- anatase (titania), Ti-site Ni, charge -1, spin 1/2, about D2d symmetry, nucleus: Ti with 6 O at 1.85 to 1.99 Å, 3.75 Å from the atom with the most spin, mean of 4 alike: HSE (remark: hardly checked against measurements for such a metal) smallest-magnitude principal value of the ⁴⁷Ti hyperfine tensor -0.26 MHz, ⁴⁷Ti principal hyperfine coupling constant (intermediate in magnitude) -0.66 MHz, ⁴⁷Ti principal hyperfine coupling constant (largest in magnitude) -1.32 MHz, core contribution to A_iso(⁴⁷Ti) 0.70 MHz